formula	symmetry	system	method	calculated VBM–CBM gap [eV]
MoIrNi	P21/m	-1.5% biaxial strain in the (001) plane	HSEsol	0.00